formula	case	method	remark	result
reaction Si2* → 2 Si* on Si-terminated tetragonal WSi2(112)	-	r2SCAN+rVV10//rev-vdW-DF2	not checked against measurements; the surface itself rearranges	energy change of the surface reaction, each species adsorbed on its own 0.25 eV
bare Co(0001) surface	reaction Hf(NMe2)4 → C8H23HfN4* + H* (by C-H scission; Hf(NMe2)4 = tetrakis(dimethylamido)hafnium) at a full inhibitor layer of ethanol (bound by EtOH → C2H5O* + ½ H2; 5.4 per nm²), less one molecule per cell,, 1.47 nm² slab cell, gas phase at 10 Pa	transition-state theory on rev-vdW-DF2//r2SCAN+rVV10	not checked against measurements; the reference layer relaxed to a lower form; with estimated vibrations	Arrhenius Ea of the reaction from the adsorbed state at 250 °C 1.33 eV; log k (base 10, k in s⁻¹) for the surface reaction from the adsorbed state at 250 °C -2.9; log10(k_−1/s⁻¹) for the reverse step at 250 °C 7.7; base-10 logarithm of the reactive sticking coefficient, 250 °C -17.8